First-principles data

| crystal | space group | system | functional | remark | result |
|---|---|---|---|---|---|
| ScTaCo2Bi2 | No. 31 | (100) face, 8.6 Å slab | PBEsol | - | electron affinity 4.02 eV |
| InAl4N2P3 | No. 160 | (11-20) face, 7.3 Å slab | r2SCAN+rVV10 | - | electron affinity 4.10 eV |
| Mn3Ga2Al | No. 65 | (010) face, 11.4 Å slab | PBEsol | - | density of states within about 0.2 eV of the Fermi level 0.654 states/eV per atom; spin polarisation near the Fermi level -7.90 %; largest spin moment on one atom 2.966 μB |
| Pt8Pd | No. 139 | - | PET-MAD-S 1.6 (machine-learned potential) | - | bulk modulus 210 GPa |
| HfZrNbVN4 | P1 | - | SOGGA | - | energy of formation -1.58 eV per atom |
| titanite-type CaGe2O5 | No. 15 | Cr at the Ca position (CrCa), site fraction 1/4 | PBEsol | - | net spin moment of the cell 3.931 μB; largest spin moment on one atom 3.149 μB |
| Hf2Ta2AlC3 | P63/mmc | Ga substituting for Al, 12.5% Ga | r2SCAN | - | lattice constant a 3.191 Å; lattice constant c 24.38 Å; mean distance from the doped site to its 12 nearest neighbours 3.018 Å; change in volume per atom -0.051 % |
| Ag12AlSn3 | No. 123 | - | PET-OMAD-S (machine-learned potential) | - | shear modulus (Hill average) 23.27 GPa; Young's modulus (Hill average) 64.98 GPa; elastic constant C11 127.2 GPa; elastic constant C12 93.10 GPa; elastic constant C13 94.94 GPa; elastic constant C33 121.1 GPa |
| MoPd6Zn | No. 123 | neutral Zn-on-Pd antisite (ZnPd) (next to 4 Mo and 8 Pd), 32-atom simulation cell, with respect to the elemental phases | r2SCAN | - | defect formation energy -0.17 eV |
| Nb2AlC MAX phase | No. 194 | Au at the Al position (AuAl), site fraction 1/8 | LDA | - | density of states within about 0.4 eV of the Fermi level 0.420 states/eV per atom |
| ordered Mg0.125Zn0.875O | No. 121 | neutral vacant Zn site (VZn) (site 2 of 3), 32-atom simulation cell, with respect to the elemental phases | r2SCAN | - | defect formation energy 6.04 eV |
| CaPS3 | - | neutral vacant Ca site (VCa) in a sheet, supercell size: 40 atoms | LDA | doubtful | electron affinity 6.84 eV |